DFT results

Q: What does r²SCAN give for In<sub>2</sub>CrTe<sub>4</sub> (space group C2) (remark: the magnetic order is undecided)?
A: The largest atom-resolved magnetic moment is 3.63 μB, the magnetization is 0.00 T and the lowest energy among non-FM spin configurations, referenced to FM is -1 meV per magnetic atom.

Q: What does r²SCAN give for Ti<sub>5</sub>Os<sub>4</sub> (space group R-3)?
A: The largest atom-resolved magnetic moment is 1.15 μB, the magnetization is 0.00 T, the magnitude of the spin polarisation P at the Fermi energy is 0.00 % and the lowest energy among non-FM spin configurations, referenced to FM is -14 meV per magnetic atom.

Q: What does B3LYP give for AgAu<sub>18</sub>Al<sub>17</sub>S<sub>36</sub> (space group P-3m1) (remark: the magnetic order is undecided)?
A: The largest atom-resolved magnetic moment is 0.39 μB and the magnetization is 0.02 T.

Q: What does r²SCAN+U give for Zn6Ni23FeO30 (space group Cm)?
A: The largest atom-resolved magnetic moment is 3.41 μB, the magnetization is 0.13 T and the lowest energy among non-FM spin configurations, referenced to FM is -82 meV per magnetic atom.

Q: What does r²SCAN+rVV10 give for Bi<sub>3</sub>Mn<sub>2</sub>SbS<sub>8</sub> (space group Cm)?
A: The largest atom-resolved magnetic moment is 4.30 μB, the magnetization is 0.00 T and the lowest energy among non-FM spin configurations, referenced to FM is -16 meV per magnetic atom.

Task: estimate the r²SCAN result for Ba<sub>2</sub>Gd<sub>2</sub>W<sub>6</sub>Si<sub>6</sub>C<sub>3</sub>I (space group P4/mmm) (remark: the magnetic order is undecided).
Answer: largest atom-resolved magnetic moment 6.96 μB, magnetization 0.41 T, magnitude of the spin polarisation P at the Fermi energy 0.00 % and lowest energy among non-FM spin configurations, referenced to FM 0.0 meV per magnetic atom

Q: What does r²SCAN give for Sr2BeMnO5 (space group Imma)?
A: The largest atom-resolved magnetic moment is 2.46 μB, the magnetization is 0.00 T and the lowest energy among non-FM spin configurations, referenced to FM is -42 meV per magnetic atom.

Task: estimate the HSEsol result for In17NbSb6S36 (space group Pm).
Answer: largest atom-resolved magnetic moment 1.06 μB and magnetization 0.02 T

Task: estimate the r²SCAN result for NbVAl2Si2 (space group C2).
Answer: largest atom-resolved magnetic moment 0.89 μB, magnetization 0.00 T, magnitude of the spin polarisation P at the Fermi energy 0.00 % and lowest energy among non-FM spin configurations, referenced to FM -16 meV per magnetic atom

Task: estimate the r²SCAN+U result for triclinic NiV<sub>2</sub>O<sub>6</sub> (remark: the magnetic order is undecided).
Answer: largest atom-resolved magnetic moment 1.67 μB, magnetization 0.24 T and lowest energy among non-FM spin configurations, referenced to FM -1 meV per magnetic atom

Q: What does r²SCAN give for Mn<sub>3</sub>NiSb<sub>3</sub> (space group Pnma)?
A: The largest atom-resolved magnetic moment is 3.85 μB, the magnetization is 0.97 T, the magnitude of the spin polarisation P at the Fermi energy is 13 % and the lowest energy among non-FM spin configurations, referenced to FM is 36 meV per magnetic atom.

Q: What does r²SCAN+U give for Ba<sub>2</sub>SrLa<sub>2</sub>Cu<sub>2</sub>Ti<sub>3</sub>O<sub>15</sub> (space group Pc)?
A: The largest atom-resolved magnetic moment is 0.62 μB, the magnetization is 0.00 T, the magnitude of the spin polarisation P at the Fermi energy is 0.00 % and the lowest energy among non-FM spin configurations, referenced to FM is -31 meV per magnetic atom.

Task: estimate the r²SCAN+U result for RbBa<sub>23</sub>Co<sub>7</sub>O<sub>36</sub>(NO<sub>4</sub>) (space group Pm) (remark: the magnetic order is undecided).
Answer: largest atom-resolved magnetic moment 2.95 μB, magnetization 0.05 T and lowest energy among non-FM spin configurations, referenced to FM -1 meV per magnetic atom

Task: estimate the r²SCANh result for RbSr<sub>3</sub>Cu<sub>11</sub>AuO<sub>16</sub> (space group Imm2) (remark: the magnetic order is undecided).
Answer: largest atom-resolved magnetic moment 0.67 μB, magnetization 0.03 T and lowest energy among non-FM spin configurations, referenced to FM -102 meV per magnetic atom

Q: What does r²SCAN+U give for BeCo<sub>3</sub>Al<sub>8</sub>O<sub>16</sub> (space group P6<sub>3</sub>mc) (remark: the magnetic order is undecided)?
A: The largest atom-resolved magnetic moment is 2.59 μB, the magnetization is 0.14 T and the lowest energy among non-FM spin configurations, referenced to FM is -7 meV per magnetic atom.

Q: What does r²SCAN give for Cs<sub>8</sub>LaIr<sub>7</sub>O<sub>24</sub> (space group R-3m)?
A: The largest atom-resolved magnetic moment is 0.92 μB and the magnetization is 0.00 T.